Formula	System	Theory	Remark	r_min(Co–O), charge state q = +4 [Å]	off-center displacement of Co (charge state +4) [Å]
rhombohedral YOF	Co-for-Y substitution	DD-RSH-CAM	this charge state isn't settled	1.76	0.70